Simulation summary

According to AM05, ReKBr6 (#148) has a magnetic moment of 0.25 Bohr magnetons per atom. According to DFT-LDA, cubic perovskite VBaO3 has a magnetic moment of 0.05 Bohr magnetons per atom. According to r²SCAN+SOC, Co3W (#223) has a magnetic moment of 0.72 Bohr magnetons per atom. At the DFT-LDA level, VMgI4 (#12) (spins parallel) shows a magnetic moment of 0.50 Bohr magnetons per atom. According to HSE06 hybrid DFT, MnAu3NaTe4 (#215) (on the lattice of NaAu3TiTe4) has a magnetic moment of 0.35 Bohr magnetons per atom. At the PBEsol+SOC level, VCo2GeSi2 (#123) shows a magnetic moment of 0.07 Bohr magnetons per atom. At the LDA (VWN) level, γ-Ni (+0.5% biaxial strain in the (110) plane) shows a magnetic moment of 0.59 Bohr magnetons per atom. When unstrained Ni (Fm-3m) is measured, the saturation moment per atom is 0.62 μB (0 K). At the HSE06 hybrid DFT level, SnNiTbLi (#216) shows a magnetic moment of 1.50 Bohr magnetons per atom. According to HSE06 hybrid DFT, UCu2P2 (P-3m1) (+0.75% biaxial strain in the (10-10) plane) has a magnetic moment of 0.40 Bohr magnetons per atom. According to PBEsol+SOC, B2 MnNi (-2% uniaxial strain along [001]) has a magnetic moment of 2.14 Bohr magnetons per atom. At the DFT (PBEsol) level, CoPd2 (Immm) shows a magnetic moment of 0.88 Bohr magnetons per atom. At the HSE06 hybrid DFT level, Sr2CuF6 (Cmce) (+1% uniaxial strain along [100], other dimensions held) shows a magnetic moment of 0.11 Bohr magnetons per atom. According to TM, Fe2Ni3Ge (P-3m1) has a magnetic moment of 1.00 Bohr magnetons per atom. At the DFT (PBEsol) level, Zn6CuMn (#225) (remark: not the ground state) shows a magnetic moment of 0.25 Bohr magnetons per atom. According to rMS-RPBEl, TbNaTe2 (#166) has a magnetic moment of 1.50 Bohr magnetons per atom. According to HSE06 hybrid DFT, Co8AgNiPt2 (#10) (+2% uniaxial strain along [010]) has a magnetic moment of 1.47 Bohr magnetons per atom. According to DFT (PBEsol), NiAu2Cr (#119) (on the lattice of CrPt2Ni) has a magnetic moment of 0.00 Bohr magnetons per atom. According to DFT (PBEsol), AlCo6Rh (#187) has a magnetic moment of 1.15 Bohr magnetons per atom. According to HSE06 hybrid DFT, Fe2BaAs4O14 (#15) (remark: not the ground state) has a magnetic moment of 0.48 Bohr magnetons per atom. At the r2SCAN meta-GGA level, SnZn5Ru6 (#65) (on the lattice of Ru6Al5Sn) shows a magnetic moment of 0.41 Bohr magnetons per atom. According to mBEEF, HgCo5 (#65) has a magnetic moment of 1.44 Bohr magnetons per atom. At the DFT (PBEsol) level, FeRuBa2O6 (#225) (+1.5% uniaxial strain along [111], other dimensions held) shows a magnetic moment of 0.67 Bohr magnetons per atom. According to r2SCAN meta-GGA, Ga2Cr2SeS5 (#8) (spins alternating (001) planes) has a magnetic moment of 0.00 Bohr magnetons per atom. At the r2SCAN meta-GGA level, Co3FeMn4 (#47) shows a magnetic moment of 1.90 Bohr magnetons per atom. At the HSE12s level, PuIr3B2 (P6/mmm) shows a magnetic moment of 0.91 Bohr magnetons per atom. According to DFT (PBEsol), Ni3Pt5Co2 (#12) (+1.6% biaxial strain in the (001) plane, other dimensions held) has a magnetic moment of 0.79 Bohr magnetons per atom. At the DFT (PBEsol) level, Mn4Fe8NiPd (C2) (remark: doubtful) shows a magnetic moment of 0.57 Bohr magnetons per atom. According to r2SCAN meta-GGA, Fe5Si (#189) (-0.5% biaxial strain in the (0001) plane) has a magnetic moment of 2.12 Bohr magnetons per atom. At the LDA+U level, BiNiF5 (#15) (spins 90° spiral) shows a magnetic moment of 0.00 Bohr magnetons per atom. At the Hartree-Fock level, WMn3O6 (#148) (-1.5% uniaxial strain along [11-20], other dimensions held) (remark: not the ground state) shows a magnetic moment of 1.50 Bohr magnetons per atom. At the r2SCAN meta-GGA level, Ni3Pt3Co2 (#8) shows a magnetic moment of 0.87 Bohr magnetons per atom. At the DFT (PBEsol) level, Co2Ni7 (P-31m) shows a magnetic moment of 0.86 Bohr magnetons per atom.